DFT results

At the r²SCAN level, Ge on Si's site at the Si core of the Frank partial of vacancy type in SiC in P63mc (4H polytype, Burgers vector 1/4[0001], line along ⟨11-20⟩, fault plane (0001), lowest core structure found, one defect per 12.3 Å of line) shows a nearest-neighbour distance of Ge in the bulk, charge state 0 of 1.96 angstrom, a Löwdin charge of Ge in the bulk, charge state 0 of 0.89 e and a relaxation volume in the bulk, charge state 0 of 3.0 Å^3.
At the r²SCAN level, germanium on the phosphorus sublattice at the In-core 90° Shockley partial dislocation in indium(III) phosphide (InP) in F-43m, no. 216 (Burgers vector 1/6⟨112⟩, line along ⟨110⟩, glide plane (111), core structure: glide set, with the double-period reconstruction, one defect per 16.7 Å of line) shows a distance between Ge and its closest neighboring atom at the core, charge +1 of 2.60 angstrom, a Löwdin atomic charge of Ge at the dislocation core (defect charge state +1) of -0.30 e, a separation between the most favourable binding site and the centre of the dislocation core in charge state +1 of 0.3 angstrom and an excess Voronoi cell volume in the defect-free core at its preferred segregation site (charge state +1) of 0.9 %.